Calculated properties

cubic Ag1 Rh1 (space group Pm-3m) by HSE06 → ΔHf 0.4 eV per atom
tetragonal As4 Be1 Ge2 Zn1 (space group I-4) by HISS → calculated band-gap energy 1.7 eV
tetragonal Al1 As1 Ca1 (space group I4/mmm) by OFR2 → mean density of states in a window of roughly ±0.2 eV centred on EF 0.494 states/eV per atom
tetragonal In4 Ir1 Pd3 (space group P4/mmm) by BLYP → calculated band-gap energy 0.0 eV